First-principles data

At the DFT-r2SCAN level, interfacial F in the Cu(111)/N-TiN(111) coincidence interface (N-terminated TiN) (area per solute 0.66 nm², supercell with 4:3 surface cells, rotation angle 30°, in-plane strains in TiN of -2.4% and -2.4%) (remark: not checked against measurements; an idealized interface, with no sites tried inside the TiN) shows a solute free-surface segregation energy, Cu fracture surface vs bulk Cu substitutional site (negative if favourable) of -2.43 eV. At the transition-state theory on CCSD(T)//PBE0-D3(BJ) level, the gas-phase reaction Zn(OiPr)2 → Zn(OH)(OiPr) + propene (remark: not checked against measurements) shows a common logarithm of the unimolecular rate coefficient in the high-pressure limit (s⁻¹), 200 °C of -14.6, a common logarithm of the unimolecular rate coefficient in the high-pressure limit (s⁻¹), 300 °C of -9.5 and a common logarithm of the unimolecular rate coefficient in the high-pressure limit (s⁻¹), 400 °C of -6.0. According to DFT-r2SCAN, a Zn atom (bonded to 5 O; to 6 O without the defect; 2.84 Å from the defect) at an O vacancy holding two H (charge +2; as one H on metal and a hydroxyl; the missing O was bonded to 2 In and 2 Zn; nearest metals In at 2.2 Å, In at 2.6 Å, Zn at 2.7 Å, Zn at 3.0 Å and In at 3.8 Å) in amorphous oxide with a metal composition of In:Ga:Zn = 2:1:2 (remark: not checked against measurements; a learned potential made the glass; the structure isn't a minimum in HSE06; without the cell's charged background, about 0.2 eV higher per unit of positive charge; with the core hole its sign may differ) has a Zn 1s binding energy shift in the initial-state approximation, relative to the Zn mean in the pristine film of -0.23 eV and an initial-state Zn 1s core-level binding energy shift relative to the same atom in the defect-free structure of 0.05 eV. At the rev-vdW-DF2 level, the surface step Si2H6* + Cl* → SiH3SiH2* + HCl* on an Rh(111) slab carrying 6.0 preadsorbed Cl atoms per nm² (1.01 nm² of surface per periodic cell) (remark: this method missed its lab check on clean surfaces' barriers; a bond is so stretched that an adsorbate may be little more than its pieces; an adsorbed state may be short-lived; the path may rise further; only an estimate, as no saddle converged) shows a reverse activation energy relative to the separately adsorbed products of 2.68 eV. According to ωB97M-V//ωB97X-D3(BJ), the gas-phase dissociation B(SiCl3)Cl2 → B(SiCl3)Cl + Cl (remark: not checked against measurements) has a bond dissociation energy D_0 of 5.14 eV. According to DFT (LDA), tetragonal (P42/nmc) Hf0.5Zr0.5O2 with Ce on 9.38% of the cation sites (stress-free, one quasi-random Zr15Hf14Ce3O64 cell) (remark: the same calculation in r2SCAN+rVV10 missed its lab check; functionals disagree widely) has an average low-frequency dielectric constant at constant strain of 41.3, a smallest principal component of the clamped static dielectric tensor of 23.8, an intermediate principal component of the static permittivity tensor (clamped) of 42.1 and a largest principal static ε_r at constant strain of 57.9. At the r2SCAN-D4//ωB97X-D3(BJ) level, RhF6 + AlCl3 → RhClF5 + AlCl2F (gas-phase ligand exchange) (remark: not checked against measurements; a lower saddle may exist) shows a transition-state enthalpy at 298 K (relative to the separated reactants, quartet path, step 1 of 2) of -75.4 kJ/mol. According to HSE06 on r2SCAN geometries, GaAs (F-43m) with Ge replacing 3.7% of the As atoms (8.1×10²⁰ cm⁻³) (periodic neutral impurities, r2SCAN lattice of the undoped host, spin-orbit coupling neglected) (remark: this method missed its lab check) has a rigid-band blue shift of the absorption edge of the undoped host at the same hole density of 0.480 eV, a conductivity effective mass of the undoped host with the same number of holes in the rigid-band model of 0.408 m_e and a bare plasma energy for the same number of holes in the rigid bands of the undoped host of 1.66 eV.